Calculated properties

| Formula | Space group | Case | Functional | Remark | Result |
|---|---|---|---|---|---|
| a free-standing (100) film of 8 cation layers cut from tetragonal (P42/nmc) ZrO2 | - | indexed on a 3.6 × 3.6 × 5.2 Å cell, with 5 H2O taken up on each face per 37 Å² cell | r2SCAN on r2SCAN+rVV10 geometries | not checked against measurements; some molecules are loosely bound and turn easily; sensitive to the arrangement of H | abs(E_vac(top face) − E_vac(bottom face)) 0.01 eV |
| B substituting for Si at the coincidence interface of C54 TiSi2(001) with two sheets of graphene | - | substituting for Si 1.9 Å from the interface plane, one solute atom per 0.59 nm², matched at 1:4 surface cells, rotated by 0.1°, graphene strained by -2.8% and -3.4%, with a the shortest axis and c the longest | r2SCAN+rVV10 | not checked against measurements; an idealized interface, with no sites tried inside the graphene | segregation energy relative to a substitutional site in bulk TiSi2 (negative = favorable segregation) -1.39 eV |
| product complex of the gas-phase protolysis RuCp2 + N2H4 → Ru(NH2NH)Cp + CpH | - | spin singlet | ωB97X-D3(BJ) | - | distance between the H and C atoms that become bonded in the reaction 1.10 Å; hydrogen-carbon bond order from Mayer analysis for the bond that the reaction forms 0.91 |
| gaseous RuH2(PF3)4⁻ | - | doublet, anion of: dihydridotetrakis(trifluorophosphine)ruthenium | ωB97X-D3(BJ) | - | Hirshfeld charge on Ru -0.05 e; partial charge per H atom (Hirshfeld) -0.09 e; least positive Hirshfeld charge on one trifluorophosphine ligand -0.48 e; most positive Hirshfeld charge on one trifluorophosphine ligand -0.09 e; spin population (Hirshfeld) of the ruthenium atom 0.09; Hirshfeld spin population on each H atom 0.00 |
| P at the Σ9 (221)[1-10] symmetric tilt grain boundary in bcc Mo | - | substituting for Mo, 1.12 solute atoms per nm² | LAK + Landauer transport | the same calculation in r2SCAN missed its lab check on pure metals' clean boundaries; may not be converged | ΔγGB (specific resistance change from the clean GB) -0.044 fΩ m²; specific resistance 0.901 fΩ m²; ⟨R⟩, average electron reflection probability 50.9 %; Landauer conductance per unit cross-sectional area 0.5652 ×10¹⁵ S/m² |
| beta-silicon nitride | - | Ge substituting for N, charge 0, spin 1/2, on the N site with 3 Si at a mean 1.73 Å, about C3h symmetry, nucleus: N with 3 Si at 1.76 Å, 2.84 Å from the atom with the most spin, mean of 2 alike | r2SCAN on HSE06 geometries | this charge is never the stable one | ¹⁴N quadrupole coupling constant e²qQ/h -2.27 MHz; net unpaired spin inside the atomic Voronoi polyhedron 0.102 electrons |
| short-circuited LaNiO3(001)/ZrO2(001)/LaNiO3(001) capacitor with a polar Pca2_1 film and NiO2-terminated electrodes | - | 8 cation planes thick, cubic perovskite LaNiO3 strained to fit the film, abrupt single-domain model, polarization counted from cubic fluorite | RPBE on r2SCAN+rVV10 geometries | not checked against measurements; the electrode is strained by up to 5.7%; an electrode reconstructed; carriers spilled into the film in r2SCAN+rVV10, so barriers and fields reflect a pinned band edge, not the interface | out-of-plane electric field in the film (negative when opposite to the polarization) -1.5 MV/cm |
| isolated Cu adatom on Cu(111) biaxially stretched by 1.5% | - | - | r2SCAN+rVV10 | - | shortest distance to an Cu atom at the transition state of the lowest-barrier hop 2.29 Å; saddle-point height over the outermost atom of the clean surface, lowest-energy hopping path 1.78 Å; Bader charge at the saddle point of the lowest-barrier hop 0.03 e; abs(μ_spin) on the adatom (Hirshfeld, easiest-hop saddle) 0.00 Bohr magnetons |
| alpha-quartz SiO2 | P3221 | interstitial Au, net spin 0 μB at charge +1 and 1 μB at charge 0 | DD-r2SCAN | one charge is never the lowest (negative U) | offset ΔQ of the potential energy curve minima for charge states +1 and 0 7.59 amu^½ Å; largest single-atom relaxation between charge states +1 and 0 0.44 Å |
| wurtzite ZnO with Al on 8.33% of the cation sites and compensating vacancies on 4.17% of the cation sites | - | stress-free, one quasi-random Zn42Al4O48 cell | DFT-LDA | not checked against measurements | kt² 8.4 % |
| wurtzite AlN with Sr on 8.33% of the cation sites and Sn on 8.33% of the cation sites | - | stress-free, one quasi-random Al40Sr4Sn4N48 cell, single domain | r2SCAN meta-GGA | the same calculation in r2SCAN+rVV10 missed its lab check | piezoelectric charge coefficient (d33) 5.7 pm/V; piezoelectric charge coefficient (d31) -2.5 pm/V; piezoelectric charge coefficient (d15) -4.1 pm/V; effective piezoelectric coefficient d33,f of a clamped film along c 4.03 pm/V |
| O vacancy with added F near the amorphous HfO2/amorphous InGa3Zn2O8 interface | - | 6.3 Å from interface 1 on the amorphous InGa3Zn2O8 side | HSE06 hybrid DFT | one site in one model | total spin magnetic moment (q = +1) 0.00 Bohr magnetons; distance from the F atom to its nearest bonded neighbor, Ga, in the +1 charge state 1.911 Å; IAO charge of the F atom, charge state +1 -0.47 e |
| corundum (alumina) | - | Bi substituting for Al, at the chemical-potential limit giving the lowest formation energy, Δμ(Bi) = -1.77 eV, Δμ(Al) = -6.62 eV (elemental references) | r2SCAN with HSE06 band edges | not checked against measurements | formation energy (EF = Eg/2) 4.27 eV |
| pristine surface of amorphous InGaZnO4 | - | Cl atom (in BCl2; bonded to B) of reacted BCl3 (split into BCl2 (on O and Zn) and Cl (on Ga)), surface coverage 0.86 nm⁻² | r2SCAN+rVV10 | one small patch, and a learned potential made the glass; other products may be lower | d(Cl–B) 1.74 Å; perpendicular height above the outermost heavy atom of the adsorbate-free substrate 2.8 Å |
| c-indium oxide | - | diffusion of interstitial Cu, path: the lowest for long-range travel, charge +2 | HSE06 hybrid DFT | a rival form or path lies close; the supercell may bias an open shell's anisotropy; not checked against measurements | lowest principal value of the elastic dipole difference, saddle point minus orientation-averaged ground state (positive = expansive) 4.1 eV; intermediate principal value of the saddle-point elastic dipole tensor relative to the orientation-averaged ground state (positive = expansive) 4.8 eV; max. principal value of the migration dipole tensor, transition state minus orientational average of the ground state (> 0 for expansion) 7.7 eV |
| the gas-phase ion-pair formation e⁻ + TaCl5(PMe3) → TaCl5⁻ + PMe3⁺ + e⁻ | - | - | ωB97M-V//ωB97X-D3(BJ) | not checked against measurements | thermodynamic threshold energy at 0 K 6.47 eV |
| gas-phase dissociative electron attachment e⁻ + SbH2(SMe) → SbH2⁻ + SMe | - | - | PBE0-D3(BJ)//ωB97X-D3(BJ) | not checked against measurements | thermodynamic threshold energy at 0 K 1.05 eV |
| reaction CCN* → CN* + C* on MnP-type RhSi(011) | - | - | non-spin-polarized r2SCAN+rVV10//rev-vdW-DF2 | the same calculation in rev-vdW-DF2 missed its lab check; these minima needn't be the lowest | forward barrier height from the neighboring reactant-side minimum to the saddle point 2.011 eV; Ea,rev from the local minimum directly following the TS 0.533 eV |
| 3C-SiC | F-43m | Se on C's site, charge +1, 1 unpaired electron | HSE06 hybrid DFT | - | Se-Si bond length (4 nearest Si atoms) 2.25 Å; Se–Si stretching force constant for the 4 nearest Si neighbors 10.3 eV/Å² |
| ruthenium substituting for aluminum at the Σ7 (321)[-111] symmetric tilt grain boundary in CsCl-type RuAl | - | substituting on the most compressed Al site, one antisite atom per 1.00 nm² | r2SCAN meta-GGA | not checked against measurements | segregation energy relative to a substitutional site in bulk RuAl (negative = favorable segregation) -0.30 eV |
| Ru | P63/mmc | Ti on Ru's site at the basal ⟨a⟩ edge dislocation, Burgers vector 1/3⟨11-20⟩, line along ⟨1-100⟩, glide plane (0001), one defect per 9.3 Å of line | DFT (PBEsol) | - | shortest bond length of Ti at the dislocation core 2.47 Å; Löwdin Q(Ti), core site 0.40 e; core-centre distance of the minimum-energy site 1.8 Å; excess Voronoi volume of its most stable site in the clean dislocation core 8.9 % |
| a free-standing (111) film of 5 cation layers cut from polar orthorhombic (Pca21) Hf0.5Zr0.5O2 | - | polar axis c, Hf and Zr in alternate planes, with 4 H2O taken up on each face and 1 × (H⁺ taken off on the positive face and H⁺ added on the negative face) per 45 Å² cell | r2SCAN on r2SCAN+rVV10 geometries | not checked against measurements; some molecules are loosely bound and turn easily; sensitive to the arrangement of H | electron potential energy in vacuum outside the positive polar surface minus that outside the negative one 0.68 eV |
| ionizing collision of an electron with a free MnI(CO)5 molecule producing Mn(CO)5 + I⁺ + 2e | - | - | PBE0-D3(BJ)//ωB97X-D3(BJ) | not checked against measurements; includes a large, rough spin-orbit shift | thermodynamic threshold energy at 0 K 12.61 eV |
| oxygen vacancy in amorphous In–Ga–Zn–O (In:Ga:Zn = 2:3:1) | - | mean over O sites coordinated by 2 In and 1 Zn | r2SCAN meta-GGA | a learned potential made the glass; not checked against measurements | ΔE_site relative to the average oxygen site (charge +2) -0.23 eV |